{"compound": "tetragonal Ir4Co", "space_group": "I4/m", "method": "r2SCAN", "density of states within about 0.4 eV of the Fermi energy [states/eV per atom]": 0.900, "spin polarization around the Fermi energy [%]": -12.61, "largest atomic spin magnetic moment [Bohr magnetons]": 1.988}
{"compound": "monoclinic Fe10SiGe", "space_group": "C2/m", "method": "LDA", "density of states within about 0.4 eV of the Fermi energy [states/eV per atom]": 1.009, "spin polarization around the Fermi energy [%]": 9.11, "largest atomic spin magnetic moment [Bohr magnetons]": 2.297}
{"compound": "orthorhombic Ba2CoO3", "space_group": "Immm", "method": "PBEsol", "density of states within about 0.4 eV of the Fermi energy [states/eV per atom]": 0.569, "spin polarization around the Fermi energy [%]": -79.77, "highest Γ-point phonon frequency of the simulation cell [1/cm]": 468.8, "largest atomic spin magnetic moment [Bohr magnetons]": 1.312}
{"compound": "Ag2ZnIn", "space_group": "Fmmm", "method": "OFR2", "density of states within about 0.4 eV of the Fermi energy [states/eV per atom]": 0.283}
{"compound": "Sc3CoCu2", "space_group": "P2/m", "method": "HSE06", "density of states within about 0.4 eV of the Fermi energy [states/eV per atom]": 0.574, "largest atomic spin magnetic moment [Bohr magnetons]": 1.637}
{"compound": "monoclinic In4PAs3", "space_group": "C2/m", "method": "r2SCAN", "density of states within about 0.4 eV of the Fermi energy [states/eV per atom]": 0.463}
{"compound": "monoclinic Sc6As3TeSe2", "space_group": "C2/m", "method": "HSE06", "density of states within about 0.4 eV of the Fermi energy [states/eV per atom]": 0.349, "highest Γ-point phonon frequency of the simulation cell [1/cm]": 282.2}
{"compound": "cubic Fe3O4", "space_group": "Fd-3m", "system": "pressurized to 5 GPa", "method": "SOGGA11", "density of states within about 0.4 eV of the Fermi energy [states/eV per atom]": 0.905, "spin polarization around the Fermi energy [%]": -91.61, "largest atomic spin magnetic moment [Bohr magnetons]": 3.429, "observed": "Fe3O4 (Fd-3m) at ambient pressure: ordered moment 3.7 μB (powder, for Fe, 298 K, B (octahedral) site, room temperature uncertain)"}
{"compound": "GaAl5N5P", "space_group": "P3m1", "system": "+2% biaxial strain in the (0001) plane", "method": "WC", "density of states within about 0.4 eV of the Fermi energy [states/eV per atom]": 0.067}
{"compound": "BaMgPdZn", "space_group": "Cm", "method": "HSE12s", "density of states within about 0.4 eV of the Fermi energy [states/eV per atom]": 0.490}
{"compound": "orthorhombic Ba6SrCa2Zn3", "space_group": "Cmm2", "system": "+3% biaxial strain in (001), no Poisson relaxation", "method": "HSE06", "density of states within about 0.4 eV of the Fermi energy [states/eV per atom]": 1.034, "energy difference ΔE with respect to the unstrained lattice [meV/atom]": 7.722, "avg. in-plane stress (+ = tension) [GPa]": 0.868}
{"compound": "orthorhombic Sr2PdPtSn6", "space_group": "Amm2", "method": "rMS-RPBEl", "density of states within about 0.4 eV of the Fermi energy [states/eV per atom]": 0.343}
{"compound": "cubic Co5Al3", "space_group": "Im-3m", "method": "r2SCAN", "density of states within about 0.4 eV of the Fermi energy [states/eV per atom]": 0.358, "spin polarization around the Fermi energy [%]": 8.41, "largest atomic spin magnetic moment [Bohr magnetons]": 2.196}
{"compound": "monoclinic InGaAl2Sb4", "space_group": "C2/m", "method": "WC", "density of states within about 0.4 eV of the Fermi energy [states/eV per atom]": 0.517}
{"compound": "tetragonal ScZrNiZn", "space_group": "P4mm", "method": "LDA+SOC", "density of states within about 0.4 eV of the Fermi energy [states/eV per atom]": 0.904}
{"compound": "Ru2N", "space_group": "Pnnm", "method": "r2SCAN", "density of states within about 0.4 eV of the Fermi energy [states/eV per atom]": 0.827, "highest Γ-point phonon frequency of the simulation cell [1/cm]": 636.1}